PBEsol on HSE06 geometries gives the Fe_Ga-Hf_Ga complex in monoclinic Ga2O3 (charge +1, spin 5/2, on the Ga site with 6 O at a mean 2.00 Å and the Ga site with 6 O at a mean 2.00 Å, about C1 symmetry, nucleus: Hf with 6 O at 2.01 to 2.15 Å, part of the defect, 3.13 Å from the atom with the most spin) (remark: hardly checked against measurements for such a metal; the isotropic part lacks core polarization) a ¹⁷⁷Hf isotropic hyperfine parameter a_iso of 2.55 MHz and an axial part (A∥ − A_iso)/2 of the ¹⁷⁷Hf hyperfine tensor of 0.18 MHz.

r2SCAN on HSE06 geometries gives the P_Si-H_i complex in HfSiO4 (#141) (charge -1, spin 1/2, about C1 symmetry, nucleus: Hf with 8 O at 2.09 to 2.33 Å, 3.76 Å from the atom with the most spin) (remark: this charge is never the stable one; the isotropic part lacks core polarization) a ¹⁷⁷Hf isotropic hyperfine parameter a_iso of 9.20 MHz and an axial part (A∥ − A_iso)/2 of the ¹⁷⁷Hf hyperfine tensor of 1.40 MHz.

r2SCAN on HSE06 geometries gives the Al_Zr-Ga_Hf complex in ordered Hf0.5Zr0.5O2 (#7) (polar orthorhombic phase, Hf and Zr in alternate (001) planes, charge -1, spin 1/2, about C1 symmetry, nucleus: Hf with 7 O at 2.02 to 2.27 Å, 3.23 Å from the atom with the most spin) (remark: this charge is never the stable one; the isotropic part lacks core polarization) a ¹⁷⁷Hf isotropic hyperfine parameter a_iso of -1.46 MHz and an axial part (A∥ − A_iso)/2 of the ¹⁷⁷Hf hyperfine tensor of -0.04 MHz.

r2SCAN on HSE06 geometries predicts that Sn on Hf's site next to Ti on Hf's site in monoclinic HfO2 (P21/c) (charge +1, spin 1/2, about C1 symmetry, nucleus: Hf with 7 O at 2.03 to 2.23 Å, 2.23 Å from the atom with the most spin) (remark: hardly checked against measurements for such a metal; the isotropic part lacks core polarization) has a ¹⁷⁷Hf isotropic hyperfine parameter a_iso of -13.7 MHz and an axial part (A∥ − A_iso)/2 of the ¹⁷⁷Hf hyperfine tensor of -0.53 MHz.

r2SCAN on HSE06 geometries predicts that the Hf_In-Zn_In complex in bixbyite In2O3 (charge +1, spin 1/2, on the In site with 6 O at a mean 2.19 Å and the In site with 6 O at a mean 2.19 Å, about C1 symmetry, nucleus: Hf with 6 O at 2.04 to 2.20 Å, part of the defect, 5.07 Å from the atom with the most spin) (remark: a lower, rearranged state exists; the isotropic part lacks core polarization) has a ¹⁷⁷Hf isotropic hyperfine parameter a_iso of -0.88 MHz and an axial part (A∥ − A_iso)/2 of the ¹⁷⁷Hf hyperfine tensor of 0.04 MHz.